Computed values

| formula | symmetry | system | functional | remark | result |
|---|---|---|---|---|---|
| amorphous In-Ga-Zn oxide (In:Ga:Zn = 4:1:1) | - | O atom (bonded to 2 In and 2 Zn; 3.71 Å from the defect) at interstitial H (charge -1; as a hydroxyl; nearest metals In at 2.3 Å, Zn at 2.4 Å, In at 2.5 Å, Zn at 2.5 Å and In at 2.7 Å) | LAK on r2SCAN geometries | such values missed their lab check; a learned potential made the glass; it may ionize in a larger cell; metals trap two of the electrons, and in HSE06 such forms are almost never as stable as charge +1; the sign means little, as η is near 1 | electric quadrupole coupling constant C_Q of the O-17 nucleus -1.57 MHz |
| amorphous In-Zn-O with In:Zn = 1:1 | - | Zn atom (neighbours O at 1.97, 1.97, 2.03 and 2.09 Å; H at 1.82 Å; nearest metal In at 2.90 Å; 1.82 Å from the defect) at interstitial H (charge 0; as H on metal; nearest metals Zn at 1.8 Å, Zn at 1.8 Å, Zn at 2.9 Å, Zn at 3.1 Å and In at 3.6 Å) | LAK on r2SCAN geometries | a learned potential made the glass; this form is never the stable one in HSE06 | N$_s$↑ − N$_s$↓ in the atom's PAW sphere -0.011 electrons; atomic p spin population (PAW sphere) -0.006 electrons; on-site d spin population (PAW sphere) 0.064 electrons |
| *PH$_3$ → *PH$_2$ + *H on t-MoSi$_2$(112) (tetragonal phase, Si-terminated) | - | - | rev-vdW-DF2 | the saddle has no imaginary mode on a rigid slab | stretched P-H bond length in the TS geometry (bond breaking) 1.53 Å; transition-state net Bader charge of the adsorbate -0.10 e; zero-point vibrational energy correction to the forward reaction barrier -0.03 eV |
| gas-phase reaction [AlH2Br]2 → 2 AlH2Br | - | - | a collision-limit estimate on CCSD(T)//PBE0-D3(BJ) | not checked against measurements | log10 k$_∞$ (s⁻¹), upper bound, 200 °C 3.8; log10 k$_∞$ (s⁻¹), upper bound, 300 °C 6.2; log10 k$_∞$ (s⁻¹), upper bound, 400 °C 7.8 |
| TiO$_2$ in the rutile structure with Sn occupying 1 of the Ti sites in 8 formula units | - | C2/m phase in a (110) film, misfit strain u$_m$ = -2%, referred to ideal rutile axes a ≤ b | PBEsol on r2SCAN+rVV10 geometries | not checked against measurements | ⟨Z*$_{aa}$⟩ of O -2.88 e; average Born effective charge of O along the b axis -2.88 e; average dynamical effective charge of oxygen in the c direction -3.49 e |
| reduced-density amorphous InGaZnO$_4$ (ρ = 5.53 g cm⁻³) | - | In atom (bonded to 6 O; 2.81 Å from the defect) at interstitial H (charge +1; as a hydroxyl; nearest metals Zn at 2.5 Å, Zn at 2.5 Å, In at 2.8 Å, Zn at 3.4 Å and In at 3.5 Å) | r²SCAN | not checked against measurements; a learned potential made the glass; without the cell's charged background, about 0.2 eV higher per unit of positive charge; with the core hole its sign may differ | initial-state contribution to the In 1s binding energy shift from the average over In atoms in the defect-free film -0.34 eV; ΔE$_B$(In 1s, initial state) with respect to the same site in the defect-free cell 0.35 eV |
| gaseous AlH(SH)⁻ | - | singlet, anion of: hydrido(sulfanyl)aluminium | ωB97X-D3(BJ) | - | harmonic vibrational frequency of mode 1 of 6 (ascending order) 368 1/cm; harmonic vibrational frequency of mode 2 of 6 (ascending order) 469 1/cm; harmonic vibrational frequency of mode 3 of 6 (ascending order) 495 1/cm; harmonic vibrational frequency of mode 4 of 6 (ascending order) 744 1/cm; harmonic vibrational frequency of mode 5 of 6 (ascending order) 1501 1/cm; harmonic vibrational frequency of mode 6 of 6 (ascending order) 2744 1/cm |
| reaction GaCl(NH$_2$)$_2$(g) + e⁻ → GaCl(NH$_2$)(g) + NH$_2$⁺(g) + 2e⁻ | - | - | PBE0-D3(BJ)//ωB97X-D3(BJ) | not checked against measurements | E$_{th}$ (thermochemical, 0 K) 14.72 eV |
| 4H-SiC | - | nitrogen–oxygen defect pair ($\mathrm{N_{i}}$–$\mathrm{O_{i}}$), lowest formation energy configuration for each q | HSE | not checked against measurements | relaxation volume of the defect with charge -1, electron chemical potential at the VBM 16.8 Å³; relaxation volume (charge state -1, electron reservoir at the CBM) 16.4 Å³; slope of defect formation energy vs. (001) biaxial tensile strain, charge state -1, Fermi level at VBM -382 meV/%; lowest slope of formation energy vs. tensile strain among defect orientations, uniaxial stress along [100], charge -1, Fermi level at the valence band maximum -187 meV/%; max. dE_f/dε over orientations (uniaxial stress ∥ [100], tensile ε > 0, q = -1, E$_F$ = E$_{VBM}$) -79 meV/% |
| *CH$_3$C(C)CH → *CH$_3$C(C)C + *H over Ru(10$\bar{1}$5) | - | - | r2SCAN+rVV10//rev-vdW-DF2 | not checked against measurements | ΔE$_{rxn}$ (species adsorbed separately) 0.25 eV |
| beta-Ga$_2$O$_3$ | C2/m | gallium-site silicon (SiGa), 1 × 10²⁰ defects per cm³ on tetrahedral gallium sites, each of charge +1, excluding scattering by free electrons and holes | HSE06 (partly with r2SCAN force constants) + T-matrix and Boltzmann transport | the same calculation in r2SCAN missed its lab check on dopants that give free carriers; the defect's scattering is probably a little low; the longest shear waves are probably too slow | defect contribution to the mean phonon scattering rate at 1 THz 0.24 ns⁻¹ |
| bixbyite In2O3 | Ia-3 | Zn on In's site next to interstitial H, charge +1, spin 1/2, on the In site with 6 O at a mean 2.19 Å, about C1 symmetry, nucleus: O with 3 In at 2.16 to 2.27 Å, with the most spin | DD-PBE0 on HSE06 geometries | - | isotropic ¹⁷O hyperfine constant A$_{iso}$ -45.2 MHz; electron–nuclear dipolar coupling constant T for ¹⁷O (A∥ = A$_{iso}$ + 2T) -120 MHz; nuclear quadrupole coupling constant of ¹⁷O -12.8 MHz; atomic spin population (Voronoi partitioning) 0.805 electrons |